KH7C3O3 (#12) was studied in r2SCAN+rVV10, where its effective mass of electrons equals 0.96 m₀.

Within HSE, B8O (P21/m) is found to have a calculated bandgap of 3.40 eV.

BaSr2Ag3 (#123) was studied in r²SCAN, where its mean imaginary dielectric constant ε₂ due to interband transitions at wavelengths of 800 to 2500 nm equals 7.4.

La3Ni2Ge7 (Cmmm) was studied in r²SCAN, where its unscreened plasma frequency equals 3.31 eV, its root-mean-square Fermi velocity equals 4.94 ×10⁵ m/s, its electrical resistivity times electron MFP equals 24.5 ×10⁻¹⁶ Ω m², its lowest plasma frequency ω_p equals 2.23 eV, its maximum Drude plasma frequency equals 4.10 eV and its resistivity × MFP along the best axis equals 16.3 ×10⁻¹⁶ Ω m².